Simulation summary

| Compound | Case | Method | Remark | Shortest pseudocubic lattice parameter [angstrom] | Middle pseudocubic lattice parameter [angstrom] | Length of the longest pseudocubic cell edge [angstrom] |
|---|---|---|---|---|---|---|
| antipolar orthorhombic (Pbca) HfO2 doped with 6.25 cat.% Ce | clamped to the polar phase's (001) plane at 0% biaxial strain, in its own lowest orientation, one quasi-random Hf30Ce2O64 cell | r2SCAN+rVV10 | not checked against measurements | 5.027 | 5.046 | 5.252 |